Computed values

r²SCAN gives pyrochlore calcium pyroantimonate a mean ε∞ of 3.92. r²SCAN gives Cu2SiSeS2 (Imm2) a mean ε∞ of 8.69. r2SCAN+rVV10 and r2SCAN predicts that K5Te3 (I4/m) has a mean ε∞ of 4.27. r²SCAN predicts that AlIrFeZr (F-43m) has a mean ε∞ of 30.89. r²SCAN predicts that Li6O(PO4)Cl (F-43m) has a mean ε∞ of 2.59. r2SCAN+rVV10 and r2SCAN predicts that titanium disulfide (TiS2) (P6_3mc) has a mean ε∞ of 15.37. Experiment gives TiS2 (P-3m1) an electronic permittivity of 13.7 (in the basal plane, infrared reflectivity). r²SCAN gives ScLiAs2O7 (C2) a mean ε∞ of 3.21. r2SCAN+rVV10 and r2SCAN predicts that ordered Hg0.4Cd0.4Zn0.2Te (I-4m2) has a mean ε∞ of 9.97. r²SCAN predicts that rhodium diarsenide (RhAs2) (P2_1/c) has a mean ε∞ of 24.72. r2SCAN+rVV10 and r2SCAN predicts that MoV2O8 (Cmm2) has a mean ε∞ of 5.85. r²SCAN gives La3O3S (R-3) a mean ε∞ of 7.59. r²SCAN predicts that In2Sr2BaO6 (I4mm) has a mean ε∞ of 4.03. r²SCAN predicts that pyrophyllite dehydroxylate (Al2Si4O11) has a mean ε∞ of 2.40, an orientationally averaged static dielectric constant ε(0) of 4.8, a mean polar phonon frequency of 91 meV and a mean phonon frequency of 69 meV. r2SCAN+rVV10 and r2SCAN gives hafnium pentatelluride (HfTe5) (Cm) a mean ε∞ of 22.14. r²SCAN gives Al3YC3 (P6_3/mmc) a mean ε∞ of 10.14. r2SCAN+rVV10 and r2SCAN predicts that Hg2TeO3 (Pma2) has a mean ε∞ of 4.98. r²SCAN gives chromium disilicide (CrSi2) (Fddd) a mean ε∞ of 29.70. Experiment gives CrSi2 (P6222) an electronic permittivity of 28.1. r²SCAN gives Ag3SbS4 (I-42m) a mean ε∞ of 8.63. r²SCAN predicts that Ta3LaBa3O12 (R3m) has a mean ε∞ of 4.71.